Simulation summary

We ran DFT (r2SCAN) on (NO2F)2(ClF) (space group Pm) and found that its atomic volume is 19.4 Å^3/atom.
When Lu3Ru3SiAs2 (space group P-62m) is calculated with DFT (r2SCAN), the atomic volume is 17.0 Å^3/atom.
When Ag7BiO8 (space group Fm-3m) is calculated with DFT (r2SCAN), the atomic volume is 13.1 Å^3/atom.
We ran DFT (r2SCAN) on ScTiTaO6 (space group P21/c) and found that its atomic volume is 11.2 Å^3/atom.
When Li5Pb6 (space group Immm) is calculated with DFT-PBE, the atomic volume is 24.0 Å^3/atom.
When YSn3Te4 (space group Pm-3m) is calculated with DFT (r2SCAN), the atomic volume is 31.9 Å^3/atom.
We ran DFT (r2SCAN) on Ca2MgNi3N3 (space group Amm2) and found that its atomic volume is 14.3 Å^3/atom.
We ran DFT-PBE on BaSrIn4P4 (space group P-3m1) and found that its atomic volume is 27.8 Å^3/atom.